Calculated properties

PdS2O6F2 (P-3) by r²SCAN+rVV10 -> average palladium spin moment with its induced spin polarisation included 2 μB